DFT results

calcium pyrophosphate (C2/c) by r2SCAN+rVV10 -> magnetic moment 0.00 μ_B/atom
K1 Se6 Zr5 (P-6m2) by PBEsol -> magnetic moment 0.00 μ_B/atom
Be1 Ir16 O48 Y7 (P31m) by r2SCAN (remark: the magnetic order is undecided) -> magnetic moment 0.10 μ_B/atom
indium(I) iodide (Pnma) by HSE06+D3 -> magnetic moment 0.00 μ_B/atom
PdInTe4 (Cmcm) by r2SCAN+rVV10 -> magnetic moment 0.00 μ_B/atom
Li1 O1 Rb1 (P63/mmc) by HSE06 -> magnetic moment 0.00 μ_B/atom
kesterite copper zinc silicon selenide by HSE06 -> magnetic moment 0.00 μ_B/atom
Sc2Ge2S5 (P-3m1) by r2SCAN+rVV10 -> magnetic moment 0.00 μ_B/atom
Nb1 Pd1 (Pnma) by r2SCAN -> magnetic moment 0.58 μ_B/atom
N9 Sr1 Y2 Zr6 (P-3m1) by r2SCAN -> magnetic moment 0.00 μ_B/atom
As32 Ge8 Ru1 Si7 Zn16 (P-4) by r2SCANh -> magnetic moment 0.00 μ_B/atom
Gd2 Mg1 O2 Se2 (R-3m) by r2SCAN -> magnetic moment 0.00 μ_B/atom